Formula, Space group, Functional, Total magnetic moment per atom [μ_B/atom]
Ba4PbBi3O12, "P2/m, #10", r²SCAN, 0.00